First-principles data

Calculations on the (100) surface of BaAu (Pnma) (12.4 Å film) with optB88-vdW (remark: doubtful: it includes the strain energy of another functional's geometry) yield a specific surface energy of 0.67 J/m2.

Calculations on neutral V_{Pd} (8-fold site) in Sc2ZrPd3 intermetallic (P4/mmm) (pure-element reservoirs, 24-atom supercell) with MACE-MPA-0 (machine-learned potential) yield a formation energy of 2.33 eV.

Calculations on La5Ga4Al intermetallic (P4/mmm) with DFT (PBEsol) yield a V/N of 25.7 A^3/atom.

With r2SCAN meta-GGA, we obtain for Ta2Ti3Ru7 (P3m1) a V/N of 15.4 A^3/atom.

Calculations on Rb_{Ba} in BaSbSe2F (P21/c) (1 of 8 replaced) with SevenNet-0+D3(BJ) (machine-learned potential) yield a substitution energy E_sub of 2.95 eV.

Calculations on a (010)-oriented film of PtNi2 intermetallic (roughly 11 angstroms thick) with DFT (PBEsol) yield a lattice constant a of 3.588 Å, a lattice constant b of 3.679 Å, an average nearest-neighbour interatomic distance of 2.493 Å and a height difference Δz between the highest and lowest atoms of 9.002 Å.

Calculations on the (0 1 0) facet of Sr4BiBr5 (strontium bismuth bromide) (C2/m) (9.2 Å thick layer) with r2SCAN meta-GGA yield a specific surface energy of 0.39 J/m2.

With SCAN+rVV10, we obtain for the (1 0 0) facet of K2PdS2 (potassium palladium sulfide) (Immm) (10.8 Å thick layer) an ionization potential (IP) of 2.97 eV.

With vdW-DF-cx, we obtain for the (1 1 0) facet of Sc4AsSe4 (I4/m) (18.0 Å thick layer) an electronic DOS in a window of about ±0.2 eV centered on the Fermi energy of 0.335 states/eV per atom.

With r2SCAN meta-GGA, we obtain for the (11-20) facet of NiAuSnBi intermetallic (P3m1) (8.4 Å thick layer) an electron work function of 4.50 eV.

With HSE06 hybrid DFT, we obtain for Co2Pt3Cu intermetallic (P4/mmm) (remark: doubtful: it includes the strain energy of another functional's geometry) a formation enthalpy of -0.36 eV atom⁻¹.

Calculations on the (1 1 0) facet of AgSnSb (silver tin antimonide) (F-43m) (11.9 Å thick layer) with DFT (PBEsol) yield an electron work function of 4.37 eV.

With DFT (PBEsol), we obtain for the (10-10) facet of UPdSn intermetallic (P63/mmc) (8.5 Å thick layer) a net magnetic moment μ of 0.90 μ_B/atom.

Calculations on Au_{Pd} (next to 1 In, 6 Pd and 7 Ti) in Ti2Pd3In intermetallic (P-3m1) (1 of 18 replaced) with SevenNet-0 (machine-learned potential) yield a substitution energy E_sub of 0.33 eV.

With PET-MAD-S 1.6 (machine-learned potential), we obtain for AgZn2GaTe4 (silver zinc gallium telluride) (Pm) a bulk modulus of 44 GPa.

Calculations on Sr2Zn2InGa5 intermetallic (C2) with DFT-LDA (remark: doubtful: it includes the strain energy of another functional's geometry) yield an energy relative to the composition-weighted average of SrZnIn3 and SrZnGa3 in their I4mm forms of 8.757 meV per atom.

With PET-OMAD-S+D3(BJ) (machine-learned potential), we obtain for AgIn5Se8 (silver indium selenide) (P-42m) a bulk modulus of 38 GPa.

Calculations on NbVMoSi2 (niobium vanadium molybdenum silicide) (Cmmm) with PET-MAD-S 1.6 (machine-learned potential) yield a V/N of 14.5 A^3/atom.

Calculations on WTi2Si2C5 (R3m) with r2SCAN meta-GGA (remark: doubtful: the average over energy may be far from the value at the Fermi level itself, and can even change the other way) yield an electronic DOS in a window of about ±0.4 eV centered on the Fermi energy of 0.266 states/eV per atom.

With r2SCAN+D3(BJ)-ATM+SOC, we obtain for the (1 0 0) facet of ZrTi3V2C6 (zirconium titanium vanadium carbide) (C2/m) (13.7 Å thick layer) (remark: doubtful: it includes the strain energy of another functional's geometry) a specific surface energy of 3.84 J/m2.

With r2SCAN meta-GGA, we obtain for neutral H_{i} in CaYPd6 intermetallic (P-6m2) (calculated in a cell of 24 atoms) a maximum change in position of a host atom of 0.062 Å.

With PBEsol+SOC, we obtain for Zr_{Y} in SrYIr4 intermetallic (F-43m) (1 of 4 replaced) an electronic DOS in a window of about ±0.4 eV centered on the Fermi energy of 0.799 states/eV per atom.

With r2SCAN meta-GGA, we obtain for Co_{Cu} in AuCuZn2 intermetallic (Pmmn) (1 of 8 replaced) an electronic DOS in a window of about ±0.4 eV centered on the Fermi energy of 0.265 states/eV per atom, a degree of spin polarisation around E_F of -4.40 %, a total spin moment per cell of 1.713 μB and a largest single-site spin moment (m_max) of 1.764 μB.

Calculations on CaPd2Ag4 intermetallic (I4/mmm) with r2SCAN meta-GGA yield a lattice constant a of 6.917 Å and a c lattice constant of 5.413 Å.

With r2SCAN-L, we obtain for Sc_{Zr} in Zr2SbP (P63/mmc) (1 of 16 replaced) (remark: doubtful: it includes the strain energy of another functional's geometry) a substitution energy E_sub of -0.13 eV.

Calculations on As_{P} (site 2 of 2) in B2PSb (R3m) (1 of 18 replaced) with SOGGA (remark: doubtful: it includes the strain energy of another functional's geometry) yield a substitution energy E_sub of 0.41 eV.

Calculations on BaCaZnBi2 (Cmc21) with DFT (PBEsol) yield a bulk modulus of 35 GPa.

With r2SCAN meta-GGA, we obtain for neutral Te_{Y} in Y3In3ZrTe8 (yttrium indium zirconium telluride) (R-3m) (pure-element reservoirs, 30-atom supercell) a formation energy of 4.92 eV.

Calculations on Cd4HgS2Te3 (Cm) with PET-OMAD-S (machine-learned potential) yield a formation enthalpy of -0.39 eV atom⁻¹.

With DFT-LDA, we obtain for YAgAl4Ge2 (yttrium silver aluminum germanide) (R-3m) an electronic DOS in a window of about ±0.2 eV centered on the Fermi energy of 0.204 states/eV per atom.

Calculations on the (1 0 0) facet of K3InBr4 (potassium indium bromide) (I4/mmm) (16.3 Å thick layer) with MACE-MPA-0 (machine-learned potential) yield a specific surface energy of 0.09 J/m2.

With r2SCAN meta-GGA, we obtain for the (001) surface of Nb2O2F3 (C2/c) (13.4 Å film) an average nearest-neighbour interatomic distance of 1.972 Å, a film thickness measured between the outermost atomic centers of 14.74 Å and a minimum interatomic distance of 1.835 Å.